Calculated properties

rev-vdW-DF2 gives IrF adsorbed on the Al/Ir-terminated (110) surface of IrAl precovered with Al at 15.6 nm⁻² (1.02 nm² surface supercell) a shortest bond from adsorbate Ir to surface Al of 2.37 Å and a Ir-F bond length within the adsorbate of 1.94 Å.